First-principles data

rev-vdW-DF2 run on trigonal Sn6S (space group P-31c), -0.5% equibiaxial strain in (0001) (remark: doubtful) finished: strain-induced change in total energy = 0.351 meV atom⁻¹
SevenNet-0+D3(BJ) (machine-learned potential) run on rhombohedral ordered In1.5Ga0.5O3 (space group R3), shear strain of +2.4% between the [0001] and [11-20] directions finished: strain-induced change in total energy = 1.209 meV atom⁻¹, tangential stress = 1.324 GPa
DFT (PBE) run on tetragonal Ag3Cu2Au3 (space group P-4m2), +1.5% equibiaxial strain in (001) finished: strain-induced change in total energy = 1.854 meV atom⁻¹, ⟨σ_∥⟩ (tension positive) = 1.199 GPa
SevenNet-l3i5 (machine-learned potential) run on trigonal ordered ZnS0.5Se0.5 (space group P3m1), (0001) plane strained biaxially by +3%, remaining dimensions unchanged finished: strain-induced change in total energy = 16.85 meV atom⁻¹, ⟨σ_∥⟩ (tension positive) = 3.813 GPa